DFT results

Task: estimate the r2SCAN result for Mg4Rh2PtAu intermetallic (R-3m, rhombohedral).
Answer: bulk modulus 125 GPa

Q: What does r2SCAN give for Nb3VMo8 intermetallic (Immm, orthorhombic) (remark: metallic, and in good metals electrons carry most of the heat)?
A: The bulk over shear modulus is 2.35, the longitudinal sound speed is 6.30 km/s, the transverse sound speed is 3.28 km/s, the mean sound speed is 3.67 km/s, the Debye temperature is 434 K and the minimum lattice thermal conductivity is 1.1 W/(m K).

Task: estimate the HSE06 result for LiFeAlH6 (P63).
Answer: computed band gap 3.5 eV

Task: estimate the r2SCAN result for In2Ca8SiN4 (Ibam, orthorhombic).
Answer: electrons per atom (filled shells, In 5s) 1.5, band centre from the valence band top (filled shells, In 5s) -5.34 eV, electrons per atom (filled shells, In 5p) 3.5, band centre from the valence band top (filled shells, In 5p) -1.18 eV, electrons per atom (filled shells, Si 3p) 1.1 and band centre from the valence band top (filled shells, Si 3p) -5.16 eV